{"compound": "amorphous In-Ga oxide (In:Ga = 1:1)", "system": "O atom (bonded to 3 In and 1 Ga at 1.86 to 2.35 Å), defect-free, quenched sample 8", "method": "LAK on r2SCAN geometries", "remark": "such values missed their lab check; a learned potential made the glass; the sign means little, as η is near 1", "quadrupole coupling C_Q of ¹⁷O [MHz]": 1.87}
{"compound": "amorphous Ta2O5 bearing 4.7 OH groups per square nanometer", "system": "C atom (in C3H7AlO; bonded to H, O and 2 C) of the adsorbed product of the step O-H* + O-AlMe(OiPr)* → (O)2Al(OiPr)* + CH4 (earlier: AlMe2(OiPr) monomer binds at O-H and loses Me as CH4), coverage 0.79 per nm²", "method": "HSE06 ΔSCF on r2SCAN+rVV10 geometries", "remark": "its lab check passed, but had no case like this; one small patch, and a learned potential made the glass; the surface is metastable, as it has a lower form; the product may have lower forms", "core-level C 1s binding energy (from the vacuum level of the adsorbate-free surface, calibrated to one measured line) [eV]": 291.23}
{"compound": "metathesis reaction RhCl3 + BBr3 → RhBrCl2 + BBr2Cl in the gas phase", "method": "transition-state theory with Eckart tunneling on ωB97M-V//ωB97X-D3(BJ)", "remark": "not checked against measurements; in ωB97M-V at 300 °C it's limited by collisions, so only an upper bound; a ground state's spin is unsure; a lower saddle may exist; overstated, as the saddle lies below the reactants", "log10 of the reaction probability per collision (100 °C, high-pressure limit)": 0.0, "log10 of the reaction probability per collision (200 °C, high-pressure limit)": 0.0, "log10 of the reaction probability per collision (300 °C, high-pressure limit)": 0.0, "log10 of the reaction probability per collision (400 °C, high-pressure limit)": -0.1}
{"compound": "Ge-O hydrolysis step in acidic wet etching of GeO2 (modeled by the Ge(OGeH3)2(OH)-OGeH3 cluster) with aqueous H3O⁺", "system": "3 further explicit waters, etchant at 1 mol/L, associative path", "method": "ωB97M-V/C-PCM//B3LYP-D4", "remark": "this method missed its lab check; in ωB97M-V/SMD it lies below a neighboring minimum, so is no barrier from that side; probably too high, as the hydronium must stay beside the bond", "Gibbs energy of the second transition state relative to the separated reactants (H transfer, 25 °C) [kJ/mol]": 47.9}
{"compound": "one NO molecule on free-standing monolayer 1H-MoS2 with a vacancy of one Mo and all its six S neighbours", "system": "dissociated and chemisorbed", "method": "rev-vdW-DF2 on r2SCAN+rVV10 geometries", "remark": "one such state, which may not be the lowest", "net spin moment [μB]": 1}
{"compound": "zircon-type hafnium silicate", "system": "vacancy–P complex (V_{Hf}–P_{Si}), charge -1, atom: O with 1 O at 1.49 Å and 1 Si at 1.70 Å, 1.9 Å from the defect", "method": "r²SCAN", "Bader charge of O (ground state) [e]": -0.78, "change in the Bader charge of O (from the perfect crystal) [e]": 0.70}
{"compound": "amorphous phase of In-Ga-Zn-O with 1:2:1 cation stoichiometry", "system": "Ga atom (bonded to 4 O; 3.69 Å from the defect) at an O vacancy (charge +2; the missing O was bonded to 1 In and 3 Ga; nearest metals In at 2.0 Å, Ga at 2.3 Å, Ga at 2.3 Å, Ga at 2.6 Å and Ga at 3.4 Å)", "method": "r²SCAN", "remark": "not checked against measurements; a learned potential made the glass; includes a lasting rearrangement of the glass; without the cell's charged background, about 0.2 eV higher per unit of positive charge; with the core hole its sign may differ", "initial-state Ga 1s binding-energy shift (relative to its element's mean in the defect-free film) [eV]": -0.05, "initial-state Ga 1s binding-energy shift (relative to the same atom without the defect) [eV]": -0.10}
{"compound": "As substituting for Si at the metastable form of the coincidence interface of Si-terminated NiSi2(111) with N-terminated TiN(111)", "system": "substituting for Si 1.2 Å from the interface plane, one solute atom per 0.88 nm², matched at 7:12 surface cells, rotated by 10.9°, TiN strained by -2.8% and -2.8%", "method": "r²SCAN", "remark": "not checked against measurements; an idealized interface, with no sites tried inside the TiN; the clean interface may be only metastable", "segregation energy from a substitutional site in bulk NiSi2 (negative if bound) [eV]": -0.28}
{"compound": "Al4Sb3As", "space_group": "P-43m", "system": "H on As's site, an ordered alloy", "method": "r2SCAN+rVV10", "distance from the H atom to its nearest neighbour, Al (charge +2) [Å]": 1.61, "displacement of the H atom from the lattice site (charge +2) [Å]": 0.86, "distance from the H atom to its nearest neighbour, Al (charge 0) [Å]": 1.86, "displacement of the H atom from the lattice site (charge 0) [Å]": 1.40, "distance from the H atom to its nearest neighbour, Al (charge -1) [Å]": 1.65, "displacement of the H atom from the lattice site (charge -1) [Å]": 1.28}
{"compound": "zincite (zinc oxide)", "system": "Y atom occupying a Zn lattice site, charge +1", "method": "r2SCAN + T-matrix", "remark": "not checked against measurements; the defect's scattering is probably a little low; a charged defect's resonance can depend on the cell's size", "lowest resonant phonon-scattering frequency (sharp or broad, from the scattering phase shifts) [THz]": 1.6}
{"compound": "α-cristobalite SiO2(101) with 4.9 single silanols per nm²", "system": "reaction O-Mn(iPr-amd)* + H2S → O-Mn(SH)* + HiPr-amd (co-reactant's ligand exchange; following O-H* + Mn(iPr-amd)2 → O-Mn(iPr-amd)* + HiPr-amd; the grafted Mn is bonded to one O and one OH of the surface; iPr-amd = N,N'-diisopropylacetamidinato), 1.63 nm² cell", "method": "r2SCAN+rVV10", "remark": "this method missed its lab check on barriers; a barrierless path may exist; a lower path may exist", "activation barrier (from the adsorbed state) [eV]": 0.18, "transition-state energy (relative to the separated reactants) [eV]": -0.28, "reverse barrier (from the adsorbed products) [eV]": 1.22, "overall barrier (largest rise from any state to a later one, desorption included) [eV]": 1.89}
{"compound": "amorphous In2O3 (a-In2O3)", "system": "O atom (bonded to 3 In; 3.32 Å from the defect) at an O vacancy (charge +2; the missing O was bonded to 3 In; nearest metals In at 2.3 Å, In at 2.4 Å, In at 3.3 Å, In at 3.4 Å and In at 4.0 Å)", "method": "LAK on r2SCAN geometries", "remark": "such values missed their lab check; a learned potential made the glass; includes a lasting rearrangement of the glass", "quadrupole coupling C_Q of ¹⁷O [MHz]": 4.92}
{"compound": "nitrogen dangling bond with three Ga neighbours plus an added F atom, near the interface of SiO2 grown on the polar faces of GaN", "system": "1.1 Å into the GaN from interface 2, the N face, (000-1), of GaN against SiO2", "method": "r²SCAN", "remark": "one site in one model; a lower structure may be missing; the passivant doesn't stay bonded at the defect; the defect moves or rebonds away from this site; a nearby site is lower; a lower state of another sort isn't counted; the same calculation in HSE06 missed its lab check", "transition level above valence band of GaN (0/-1) [eV]": 0.55}
{"compound": "α-alumina", "space_group": "R-3c, No. 167", "system": "Si–La complex (Si_{Al}–La_{Al}), charge 0, spin 1/2, about C1 symmetry, nucleus: O with 1 Si at 1.72 Å and 3 Al at 1.92 to 2.09 Å, 1.72 Å from the atom with the most spin", "method": "PBEsol on HSE06 geometries", "remark": "this charge is never the stable one; the sign means little, as η is near 1", "quadrupole coupling eQVzz/h of ¹⁷O [MHz]": 2.89}
{"compound": "Mo(110), with half a layer of O in threefold hollows (2×1)", "system": "Mo atom (bonded to O and 4 Cl, and to O of the surface) of intact adsorbed MoOCl4, coverage 0.89 per nm²", "method": "RPBE ΔSCF on r2SCAN+rVV10 geometries", "remark": "not checked against measurements; partly dissociated, with a bond stretched by over 18%; at best metastable, as a reacted form is lower; about the mean of a spin-split line; less sure for a transition metal in a compound", "core-level Mo 3d5/2 binding-energy shift (relative to Mo bonded to O and 4 Cl in gaseous MoOCl4, after adding the adsorbate-free surface's work function) [eV]": -5.86}
{"compound": "GaAlSb2", "space_group": "P-4m2", "system": "Si on Ga's site, an ordered alloy, with the pure elements as reservoirs", "method": "rev-vdW-DF2 with HSE06 band edges", "remark": "not checked against measurements", "formation energy with Fermi level in mid gap [eV]": 0.96, "most stable charge with Fermi level in mid gap [e]": 1}
{"compound": "Re substituting for W in an isolated 2H-WSe2 monolayer biaxially stretched by 2%", "method": "dielectric-dependent range-separated hybrid r2SCAN", "remark": "a charge is only barely stable; such values missed their lab check", "transition level above valence band (0/-1) [eV]": 2.17, "transition level below conduction band (0/-1) [eV]": 0.11, "transition level relative to the vacuum level (0/-1) [eV]": -3.67}
{"compound": "first transition state for breaking the Si-N bond between Si(NHSiH3)2(NH2) and NH2 (SiN cluster model) by H3PO4 together with H3O⁺ in aqueous solution", "system": "3 further explicit waters, etchant at 1 mol/L, its parts already together, associative path; at this point: Si-O forms", "method": "B3LYP-D4/C-PCM", "Si-N distance (bond to the leaving group) [Å]": 1.839, "magnitude of the imaginary frequency [cm-1]": 47, "Si-O distance (forming bond) [Å]": 2.710, "angle between the forming bond and the bond to the leaving group [degrees]": 164}
{"compound": "conversion of Ni(CH3N(CH3)CH2C(CH3)O) to Ni plus CH3N(CH3)CH2C(CH3)O (all adsorbed) on a Ni2Al3(10-11) slab terminated by Al atoms", "method": "optB88-vdW//rev-vdW-DF2", "remark": "this method puts whole depositions too far uphill", "reaction energy (each species adsorbed separately) [eV]": -0.31}
{"compound": "the reaction HI* → H* + I* on Si-terminated tetragonal MoSi2(112) precovered with 6.5 I per nm²", "system": "1.24 nm² cell", "method": "optB88-vdW//rev-vdW-DF2", "remark": "not checked against measurements; the surface itself rearranges; the layer rearranges into a lower form than its reference; the layer rearranges into a higher form than its reference, and a lower one may exist; the layer has a lower arrangement that the search missed", "reaction energy (each species adsorbed separately) [eV]": -0.42}
{"compound": "amorphous Ga2O3 (a-Ga2O3)", "system": "O atom (neighbours Ga at 1.85 Å (which has 4 O), Ga at 1.92 Å (5 O), Ga at 1.95 Å (5 O)), defect-free, quenched sample 8, 1 eV broadening, energy scale calibrated to ZnO's measured peak", "method": "r2SCAN with a full core hole", "remark": "not checked against measurements; a learned potential made the glass", "peak cross-section of the O K-edge absorption (1st of 3 peaks) [Mb]": 1.18, "peak cross-section of the O K-edge absorption (2nd of 3 peaks) [Mb]": 0.68, "peak cross-section of the O K-edge absorption (3rd of 3 peaks) [Mb]": 0.63}
{"compound": "layered hexagonal AlN doped with 8.33 cat% Y, held flat", "system": "clamped to the wurtzite phase's (0001) plane at +3% biaxial strain, one quasi-random Al44Y4N48 cell", "method": "HSE06 on r2SCAN+rVV10 geometries", "remark": "not checked against measurements", "highest filled level relative to the wurtzite film's (aligned at the anions) [eV]": 1.05, "lowest empty level relative to the wurtzite film's (aligned at the anions) [eV]": 0.37}
{"compound": "Co(CH2CHCH2)(CO)3(ad) → Co(CH2CHCH)(CO)3(ad) + H(ad) on Co/Si-terminated CoSi(100) precovered with 14.1 × 10¹⁴ Si atoms/cm²", "system": "1.56 nm² cell", "method": "RPBE//rev-vdW-DF2", "remark": "the surface itself rearranges; the reactant is unbound in this method, so this means little", "activation barrier from the adsorbed reactant [eV]": 0.74}
{"compound": "the aqueous cleavage of the Ta-O bond of TaO(OH)2-OTaO(OH)2 (a cluster model of Ta2O5) by acid hydrolysis with H3O⁺", "system": "4 further explicit waters, etchant at 1 mol/L, hydrolysis", "method": "LC-ωPBE-D3(BJ)/SMD//B3LYP-D4", "remark": "this method missed its lab check; the change with temperature is unreliable; the metal has fewer neighbors than in many solids, so may react far more easily than its film; the metal may hold too few waters; ωB97M-V's barriers on metals are below measured ones; forms with a further bridge, which can be much lower, were left out", "log10 of the Eyring rate per bond in s⁻¹ (80 °C, 1 mol/L of etchant)": 3.2, "log10 of the Eyring rate per bond in s⁻¹ (160 °C, 1 mol/L of etchant)": 4.9}
{"compound": "a free-standing (100) film of 6 cation layers cut from polar orthorhombic (Pca21) Hf0.5Zr0.5O2", "system": "polar axis c, Hf and Zr in alternate planes, 1×2 cell, bare, doped with 1 Be for Hf and 1 O vacancy per 51 Å² cell, dopants in the middle layers", "method": "one-shot HSE06 on r2SCAN+rVV10 orbitals and geometries", "remark": "not checked against measurements; the doped film is only metastable; includes a rearrangement of a face", "solution energy (taking up wurtzite BeO and giving off monoclinic HfO2) [eV per Be]": 3.119}
{"compound": "low-k organosilicate glass (SiCOH) with a 1:1 CH3:Si ratio (Si22C22O33H66 supercell)", "system": "reaction Si-CH3 + CH3OH → Si-OCH3 + CH4 of one molecule with one Si-CH3 bond, at one 1.85 Å bond picked for a low transition state, with the attacked Si bonded to 2 O and 2 C, and the leaving C to 3 H and 1 Si at angles of 111°, 111° and 112° to the bond", "method": "transition-state theory on r2SCAN+rVV10", "remark": "not checked against measurements; the glass is a bond-switching model; no tunnelling or back reaction", "log10 of the prefactor in s⁻¹ (including the zero-point term, 900 °C)": 12.9}
{"compound": "HfO2:(Mg,Mo) in the polar Pca2₁ phase, on 3.12% and 3.12% of cation sites respectively", "system": "stress-free, one quasi-random Hf30MgMoO64 cell", "method": "HSE", "remark": "not checked against measurements", "Hill bulk modulus [GPa]": 189, "Hill shear modulus [GPa]": 109}
{"compound": "hexagonal lanthanum oxide", "space_group": "P-3m1, No. 164", "system": "Y–N complex (Y_{La}–N_{O}), charge 0, spin 1/2, on the O site with 6 La at a mean 2.73 Å, about Cs symmetry, nucleus: La with 6 O at 2.35 to 2.73 Å and 1 N at 2.87 Å, 2.87 Å from the atom with the most spin", "method": "HSE", "net spin on the atom (in its Voronoi cell) [electrons]": -0.001, "net d spin on the atom (in its PAW sphere) [electrons]": -0.002}
{"compound": "rock-salt ZnO co-doped with 8.33 at.% Na and 8.33 at.% Sc (cation basis)", "system": "stress-free, one quasi-random Zn40Na4Sc4O48 cell", "method": "r²SCAN", "remark": "the same calculation in r2SCAN+rVV10 missed its lab check", "energy relative to the wurtzite phase [meV per formula unit]": 75.5}
{"compound": "a-InGaO (In:Ga = 2:1)", "system": "In atom (bonded to 6 O at 2.10 to 2.43 Å), defect-free, quenched sample 8", "method": "r2SCAN with semicore states", "remark": "such values missed their lab check, which had only other elements; a learned potential made the glass", "quadrupole coupling C_Q of ¹¹⁵In [MHz]": -220}
{"compound": "bare Ta(110)", "system": "ordered monolayer of the sulfonic acid C12H26O3S (R-SO3H → RSO3* + ½ H2, R = dodecyl), 5.21 molecules per nm², 2 per cell", "method": "rev-vdW-DF2", "remark": "this kind of calculation missed its lab check; such changes were mostly too negative; its size may be too small, as electrons may leak into the layer", "change in work function on coating [eV]": -3.11}
{"compound": "nitrided SiO2/4H-SiC (polar faces)", "system": "added F atom (bonded to 1 Si at 1.60 Å; 0.8 Å into the amorphous SiO2 from the interface at the Si face (0001) of 4H-SiC) at a Si dangling bond (backed by three C) with added F (charge 0; at the interface at the Si face (0001) of 4H-SiC) in a stack", "method": "PBEsol ΔSCF on HSE06 geometries", "remark": "atoms' shifts narrowly missed their lab check; one small model of the interface", "core-level F 1s binding energy (from the valence band maximum of 4H-SiC, calibrated to one measured line) [eV]": 684.74}